Calculated properties

SiOCH model surface of methylated a-SiO$_2$ (2.8 Si-CH$_3$/nm², 1.4 OH/nm²), reaction O-H* + MoCp2H2 → O-MoH(C5H5)2* + H2 (MoCp2H2 = bis(cyclopentadienyl)dihydridomolybdenum), 1.45 nm² cell by r2SCAN+rVV10 (remark: one patch of a glass that a learned potential made; the slab may have a lower form) -> r(Mo–O) for the bond formed, product structure 2.07 Å
amorphous TiO$_2$ surface bearing 4.1 OH groups per nm², reaction O-H* + MoO2(acac)2 → O-MoO2(acac)* + Hacac (MoO2(acac)2 = bis(acetylacetonato)dioxomolybdenum), 1.46 nm² cell by r2SCAN+rVV10 (remark: one patch of a glass that a learned potential made) -> r(Mo–O) for the bond formed, product structure 1.81 Å